{"compound": "AlH(N(CH₃)₃)* → AlH* + N(CH₃)₃* on the Al-terminated Al₃Ti(110) surface", "method": "harmonic transition-state theory on RPBE//rev-vdW-DF2", "log10 kf(200 °C) in s⁻¹": 9.8, "log10 kf(300 °C) in s⁻¹": 10.4, "log10 kf(400 °C) in s⁻¹": 10.9, "log10 of the reverse reaction rate per site in s⁻¹ at unit coverages and 300 °C": 9.7}
{"compound": "BHOCH(CH₂N(CH₃)₂)(CH₃)* → dmap* + BH* on Cu(111)", "system": "dmap: 1-dimethylamino-2-propoxide", "method": "harmonic transition-state theory on RPBE//rev-vdW-DF2", "log10 kf(200 °C) in s⁻¹": -6.0, "log10 kf(300 °C) in s⁻¹": -2.7, "log10 kf(400 °C) in s⁻¹": -0.4, "log10 of the reverse reaction rate per site in s⁻¹ at unit coverages and 300 °C": 8.6}
{"compound": "the reaction CHC(O)CHC(C)O* + O* → CC(O)CHC(C)O* + OH* on Rh(211)", "method": "harmonic transition-state theory on optB88-vdW//rev-vdW-DF2", "remark": "the same calculation in rev-vdW-DF2 missed its lab check on barriers", "log10 k_fwd (s⁻¹ per site, unit coverages) at 200 °C": 0.2, "log10 k_fwd (s⁻¹ per site, unit coverages) at 300 °C": 2.4, "log10 k_fwd (s⁻¹ per site, unit coverages) at 400 °C": 3.9, "log10 of the reverse reaction rate per site in s⁻¹ at unit coverages and 300 °C": -2.9}
{"compound": "the reaction HCHO* → HCO* + H* on Ru/Si-terminated CsCl-type RuSi(110)", "method": "harmonic transition-state theory on rev-vdW-DF2", "remark": "this method missed its lab check on barriers", "log10 kf(200 °C) in s⁻¹": 8.4, "log10 kf(300 °C) in s⁻¹": 9.2, "log10 kf(400 °C) in s⁻¹": 9.8, "log10 of the reverse reaction rate per site in s⁻¹ at unit coverages and 300 °C": 8.4, "log10 of the reactive sticking coefficient at 300 °C": -0.4}
{"compound": "CH₃N(CH₂)CH₂_ads → CH₃N(CH)CH₂_ads + H_ads on aluminum-terminated RuAl(100)", "method": "harmonic transition-state theory on RPBE//rev-vdW-DF2", "log10 kf(200 °C) in s⁻¹": 4.2, "log10 kf(300 °C) in s⁻¹": 5.9, "log10 kf(400 °C) in s⁻¹": 7.1, "log10 of the reverse reaction rate per site in s⁻¹ at unit coverages and 300 °C": 11.4}
{"compound": "the reaction SiHN(C(CH3)(NCH3))(CH3)* → SiN(C(CH3)(NCH3))(CH3)* + H* on Si-terminated MnP-type RhSi(011) (axes b < a < c)", "method": "harmonic transition-state theory on rev-vdW-DF2", "remark": "this method missed its lab check on barriers", "log10 kf(200 °C) in s⁻¹": 10.0, "log10 kf(300 °C) in s⁻¹": 10.6, "log10 kf(400 °C) in s⁻¹": 11.0, "log10 of the reverse reaction rate per site in s⁻¹ at unit coverages and 300 °C": 10.1}
{"compound": "Al–amidinate cleavage on Al/Ir-terminated IrAl(110) (Al(N(CH₃)₂)2(Me-amd)* → Al(N(CH₃)₂)2* + Me-amd*)", "system": "Me-amd: N,N'-dimethylacetamidinate", "method": "harmonic transition-state theory on rev-vdW-DF2", "remark": "this method missed its lab check on barriers", "log10 kf(200 °C) in s⁻¹": 7.5, "log10 kf(300 °C) in s⁻¹": 8.5, "log10 kf(400 °C) in s⁻¹": 9.3, "log10 of the reverse reaction rate per site in s⁻¹ at unit coverages and 300 °C": 4.3, "log10 of the reactive sticking coefficient at 300 °C": 0.0}
{"compound": "SiF2I2(ads) → SiFI2(ads) + F(ads) on Si-terminated NbSi2(10-12)", "method": "harmonic transition-state theory on RPBE//rev-vdW-DF2", "remark": "a lower path, on which other bonds change too, may exist; DFT didn't follow the whole path; the reactant is unbound in this method, so this means little", "log10 kf(200 °C) in s⁻¹": 4.7, "log10 kf(300 °C) in s⁻¹": 6.0, "log10 kf(400 °C) in s⁻¹": 6.9}
{"compound": "decomposition of surface-bound H₂ to 2 surface-bound hydrogen atoms on Ru(0001) already carrying 11.8 O per nm²", "system": "surface cell area 1.02 nm²", "method": "harmonic transition-state theory on rev-vdW-DF2", "remark": "this method missed its lab check on clean surfaces' barriers; a stray imaginary mode, so a lower structure may lie near", "log10 kf(200 °C) in s⁻¹": 7.5, "log10 kf(300 °C) in s⁻¹": 7.8, "log10 kf(400 °C) in s⁻¹": 8.1}
{"compound": "CH₃NC* dissociation to CH₂NC* + H* at the (0001) surface of cobalt", "method": "harmonic transition-state theory on optB88-vdW//rev-vdW-DF2", "remark": "the same calculation in rev-vdW-DF2 missed its lab check on barriers", "log10 kf(200 °C) in s⁻¹": 1.2, "log10 kf(300 °C) in s⁻¹": 2.9, "log10 kf(400 °C) in s⁻¹": 4.2, "log10 of the reverse reaction rate per site in s⁻¹ at unit coverages and 300 °C": 7.0}
{"compound": "reaction MoH2Cp2* + H* → MoHCp2* + H2* on Mo(110)", "method": "harmonic transition-state theory on r2SCAN+rVV10//rev-vdW-DF2", "remark": "the same calculation in rev-vdW-DF2 missed its lab check on barriers; only an estimate, as no saddle converged", "log10 k_fwd (s⁻¹ per site, unit coverages) at 200 °C": -4.0, "log10 k_fwd (s⁻¹ per site, unit coverages) at 300 °C": -0.6, "log10 k_fwd (s⁻¹ per site, unit coverages) at 400 °C": 1.8, "log10 of the reverse reaction rate per site in s⁻¹ at unit coverages and 300 °C": -9.8}
{"compound": "reaction cyclo[CCHCHCHCH]* → cyclo[CCCHCHCH]* + H* on Si-terminated ZrSi2(021) (axes c < a < b)", "method": "harmonic transition-state theory on optB88-vdW//rev-vdW-DF2", "remark": "the same calculation in rev-vdW-DF2 missed its lab check on barriers", "log10 kf(200 °C) in s⁻¹": 5.5, "log10 kf(300 °C) in s⁻¹": 6.9, "log10 kf(400 °C) in s⁻¹": 7.9, "log10 of the reverse reaction rate per site in s⁻¹ at unit coverages and 300 °C": 2.7}
{"compound": "the reaction cyclo[C(CH3)(SiI)CHCHCHCH]* → cyclo[C(CH3)(Si)CHCHCHCH]* + I* on Si-terminated PtSi(011) (axes b < a < c)", "method": "harmonic transition-state theory on RPBE//rev-vdW-DF2", "remark": "the saddle has no imaginary mode on a rigid slab", "log10 kf(200 °C) in s⁻¹": 12.4, "log10 kf(300 °C) in s⁻¹": 12.4, "log10 kf(400 °C) in s⁻¹": 12.4, "log10 of the reverse reaction rate per site in s⁻¹ at unit coverages and 300 °C": 6.4}
{"compound": "formation of TiBr₃* and HBr* from TiBr₄* and H* on Al-terminated γ-TiAl(110)", "method": "harmonic transition-state theory on RPBE//rev-vdW-DF2", "remark": "only an estimate, as no saddle converged", "log10 k_fwd (s⁻¹ per site, unit coverages) at 200 °C": -4.6, "log10 k_fwd (s⁻¹ per site, unit coverages) at 300 °C": -1.2, "log10 k_fwd (s⁻¹ per site, unit coverages) at 400 °C": 1.1}
{"compound": "C₂H₅* dissociation to CH₃CH* + H* at the (111) surface of nickel", "method": "harmonic transition-state theory on rev-vdW-DF2", "remark": "this method missed its lab check on barriers", "log10 kf(200 °C) in s⁻¹": 9.8, "log10 kf(300 °C) in s⁻¹": 10.4, "log10 kf(400 °C) in s⁻¹": 10.8, "log10 of the reverse reaction rate per site in s⁻¹ at unit coverages and 300 °C": 7.2}
{"compound": "the reaction CH2CHCCH2* → CH2CCHCH* + H* on Ir(111)", "method": "harmonic transition-state theory on r2SCAN+rVV10//rev-vdW-DF2", "remark": "the same calculation in rev-vdW-DF2 missed its lab check on barriers", "log10 kf(200 °C) in s⁻¹": 7.8, "log10 kf(300 °C) in s⁻¹": 8.7, "log10 kf(400 °C) in s⁻¹": 9.3, "log10 of the reverse reaction rate per site in s⁻¹ at unit coverages and 300 °C": 6.7}
{"compound": "fragmentation of an adsorbed star-shaped C4 cluster into adsorbed CCC and a carbon adatom on silicon-terminated Mo₃Si(110)", "system": "star-C4: three bare carbon atoms around a fourth", "method": "harmonic transition-state theory on optB88-vdW//rev-vdW-DF2", "remark": "the same calculation in rev-vdW-DF2 missed its lab check on barriers; the surface itself rearranges", "log10 kf(200 °C) in s⁻¹": 10.2, "log10 kf(300 °C) in s⁻¹": 10.7, "log10 kf(400 °C) in s⁻¹": 11.1, "log10 of the reverse reaction rate per site in s⁻¹ at unit coverages and 300 °C": 7.1}
{"compound": "reaction chain-C6* → CCCC* + C2* on Si-terminated IrSi(011) (axes b < a < c)", "system": "chain-C6: a chain of bare carbon atoms", "method": "harmonic transition-state theory on optB88-vdW//rev-vdW-DF2", "remark": "the same calculation in rev-vdW-DF2 missed its lab check on barriers", "log10 kf(200 °C) in s⁻¹": -6.4, "log10 kf(300 °C) in s⁻¹": -3.0, "log10 kf(400 °C) in s⁻¹": -0.7, "log10 of the reverse reaction rate per site in s⁻¹ at unit coverages and 300 °C": 2.1}
{"compound": "elementary step CH₂CHCH* + * → CHCHCH* + H* on C54-TiSi₂(111) with Si termination", "method": "harmonic transition-state theory on RPBE//rev-vdW-DF2", "remark": "the surface itself rearranges", "log10 kf(200 °C) in s⁻¹": 4.7, "log10 kf(300 °C) in s⁻¹": 6.2, "log10 kf(400 °C) in s⁻¹": 7.2, "log10 of the reverse reaction rate per site in s⁻¹ at unit coverages and 300 °C": 6.0}
{"compound": "dissociation step CHCHCC(ad) → CHCHC(ad) + C(ad) on β-Mo₂N(001) with mixed Mo/N termination", "method": "harmonic transition-state theory on optB88-vdW//rev-vdW-DF2", "remark": "the same calculation in rev-vdW-DF2 missed its lab check on barriers; a much lower path may exist", "log10 kf(200 °C) in s⁻¹": -1.1, "log10 kf(300 °C) in s⁻¹": 1.4, "log10 kf(400 °C) in s⁻¹": 3.1, "log10 of the reverse reaction rate per site in s⁻¹ at unit coverages and 300 °C": -1.8}
{"compound": "the reaction CH2NCC* → CH2* + CCN* on Ni/Si-terminated NiSi(111)", "method": "harmonic transition-state theory on optB88-vdW//rev-vdW-DF2", "remark": "the same calculation in rev-vdW-DF2 missed its lab check on barriers", "log10 kf(200 °C) in s⁻¹": 2.4, "log10 kf(300 °C) in s⁻¹": 4.6, "log10 kf(400 °C) in s⁻¹": 6.1, "log10 of the reverse reaction rate per site in s⁻¹ at unit coverages and 300 °C": -3.3}
{"compound": "the reaction Al(Me-amd)(CH3)* → Al(CH3)* + Me-amd* on Al-terminated θ-CuAl2(001)", "system": "Me-amd: N,N'-dimethylacetamidinate", "method": "harmonic transition-state theory on r2SCAN+rVV10//rev-vdW-DF2", "remark": "the same calculation in rev-vdW-DF2 missed its lab check on barriers", "log10 kf(200 °C) in s⁻¹": 7.8, "log10 kf(300 °C) in s⁻¹": 8.9, "log10 kf(400 °C) in s⁻¹": 9.7, "log10 of the reverse reaction rate per site in s⁻¹ at unit coverages and 300 °C": 8.8}
{"compound": "elementary step *Cp → *cyclo[CCHCHCHCH] + *H on the Co/Si termination of CoSi(100)", "method": "harmonic transition-state theory on r2SCAN+rVV10//rev-vdW-DF2", "remark": "the same calculation in rev-vdW-DF2 missed its lab check on barriers; the barrier may be too low, as DFT didn't follow the whole path; the slab's lower magnetic state isn't used", "log10 kf(200 °C) in s⁻¹": 3.4, "log10 kf(300 °C) in s⁻¹": 5.1, "log10 kf(400 °C) in s⁻¹": 6.2, "log10 of the reverse reaction rate per site in s⁻¹ at unit coverages and 300 °C": 7.0}
{"compound": "Ta(NH)Br* → Ta(NH)* + Br* on the N-terminated ε-TaN(101̄1) surface", "method": "harmonic transition-state theory on rev-vdW-DF2", "remark": "this method missed its lab check on barriers", "log10 kf(200 °C) in s⁻¹": 7.5, "log10 kf(300 °C) in s⁻¹": 8.3, "log10 kf(400 °C) in s⁻¹": 8.9, "log10 of the reverse reaction rate per site in s⁻¹ at unit coverages and 300 °C": 9.7}